Calculated properties

Formula	Symmetry	expt.	Method	Result
Mn3Ta3C	P4mm, No. 99	-	r2SCAN meta-GGA	ρ 11.95 g/cm3; formation energy ΔE_cp relative to the most competing phases 189 meV atom⁻¹; cohesion energy 6.03 eV per atom; Fermi-level density of states 0.62 per eV per atom
TiSbTe2	P-3m1, No. 164	-	r2SCAN+D4	ρ 6.03 g/cm3; Fermi-level density of states 0.41 per eV per atom
K2CS3	C2/c, No. 15	-	r2SCAN meta-GGA	ρ 1.91 g/cm3; formation energy ΔE_cp relative to the most competing phases 119 meV atom⁻¹; cohesion energy 3.71 eV per atom
YNi3Al2	P6/mmm	-	r2SCAN meta-GGA	ρ 6.02 g/cm3; formation energy ΔE_cp relative to the most competing phases 13 meV atom⁻¹; cohesion energy 4.81 eV per atom; Fermi-level density of states 0.44 per eV per atom
La2MgGe2	P4/mbm	-	r2SCAN meta-GGA	ρ 5.68 g/cm3; formation energy ΔE_cp relative to the most competing phases -24 meV atom⁻¹; cohesion energy 4.32 eV per atom; Fermi-level density of states 0.34 per eV per atom
2-MnP4	P-1	density = 4.065 g/cm³ (triclinic 2-layer (2L), 298 K, X-ray density)	r2SCAN+rVV10	ρ 4.12 g/cm3; formation energy ΔE_cp relative to the most competing phases -74 meV atom⁻¹; cohesion energy 3.90 eV per atom
FeHfAs	Pnma, No. 62	-	r2SCAN meta-GGA	ρ 11.04 g/cm3; cohesion energy 5.30 eV per atom; Fermi-level density of states 0.392 per eV per atom
LiCd13Ti6Cl38	R-3	-	r2SCAN+U+rVV10	ρ 3.69 g/cm3; formation energy ΔE_cp relative to the most competing phases 38 meV atom⁻¹; Fermi-level density of states 0.10 per eV per atom
FeMn3N	P4/mmm, No. 123	-	r2SCAN meta-GGA	ρ 6.54 g/cm3; formation energy ΔE_cp relative to the most competing phases 58 meV atom⁻¹; cohesion energy 4.07 eV per atom; Fermi-level density of states 0.49 per eV per atom
Ba5As3H	P63/mcm, No. 193	-	r2SCAN+rVV10	ρ 5.25 g/cm3; formation energy ΔE_cp relative to the most competing phases -29 meV atom⁻¹; cohesion energy 3.79 eV per atom
VRhCl6	Fdd2, No. 43	-	DFT (PBE)	ρ 3.10 g/cm3; formation energy ΔE_cp relative to the most competing phases 22 meV atom⁻¹; cohesion energy 3.43 eV per atom
1T-silicon ditelluride	P-3m1, No. 164	SiTe2 (CdI2 type, P-3m1): density = 4.39 g/cm³ (pycnometry)	r2SCAN+D4	ρ 5.58 g/cm3; formation energy ΔE_cp relative to the most competing phases 131 meV atom⁻¹; Fermi-level density of states 0.49 per eV per atom